First-principles data

At the MACE-MPA-0 (machine-learned potential) level, Ga6P3SbAs2 (Cm) shows a ΔH_f of -0.3 eV/atom.
According to SOGGA, BaCa4Zn (P4/mmm) has a volume of 37 Å^3/atom.
According to DFT-PBEsol, ordered RbCaAs0.5Sb0.5 (P4mm) has an orientationally averaged refractive index in the long-wavelength limit of 2.481.
At the DFT (LDA) level, CuAgZnSiS4 (I-4) (remark: doubtful) shows a harmonic average of the effective mass of holes over crystal directions of 0.453 mₑ.
At the optB86b-vdW level, ordered Ga0.2Al0.8As (I-4m2) shows a harmonic average of the effective mass of holes over crystal directions of 0.201 mₑ.
At the MS2 level, SnGeSi4 (I-4m2) shows a ΔH_f of 0.1 eV/atom.
According to r2SCAN+D4, RbClF2 (R-3m) has a volume of 26 Å^3/atom.
At the HISS level, CdPbSSe (P3m1) (on the lattice of CdHgSSe) shows a theoretical smallest valence-to-conduction band gap at the same k-point of 1.780 eV.
At the SevenNet-0+D3(BJ) (machine-learned potential) level, LaYTa2O8 (P2) shows a volume of 13 Å^3/atom.
According to rev-vdW-DF2, AsP5 (Cm) has a volume of 20 Å^3/atom.
At the DFT-r2SCAN level, LuWO4 (Cmmm) shows a volume of 13 Å^3/atom.
At the DFT-r2SCAN level, ordered Si0.5Ge0.5 (P21) shows a static relative permittivity of 22.